Task: estimate the r²SCAN molecular dynamics result for the recoil ejection of AlCl from the surface of Cl/Al(100) at a coverage of 3.1 atoms/nm² (kick along the outward normal to the group fragment of 1 Al and 1 Cl as a whole with ligands that it shared with its neighbours, which has 6 Al-Al and 1 Cl-Al bonds to the surface and whose Al lies 3.98 Å below the highest atom, 1.27 nm² cell at 0 K, one trajectory after a recoil of 4.351 eV).
Answer: magnetic moment within the fragment of 1 Al and 1 Cl's atomic spheres (at 15.17 fs) 0.00 μB, magnetic moment within the fragment of 1 Al and 1 Cl's atomic spheres (at 31.4 fs) 0.00 μB, magnetic moment within the fragment of 1 Al and 1 Cl's atomic spheres (at 49.19 fs) 0.00 μB, magnetic moment within the fragment of 1 Al and 1 Cl's atomic spheres (at 67.57 fs) 0.00 μB, magnetic moment within the fragment of 1 Al and 1 Cl's atomic spheres (at 93.01 fs) 0.00 μB and magnetic moment within the fragment of 1 Al and 1 Cl's atomic spheres (at 120.28 fs) 0.00 μB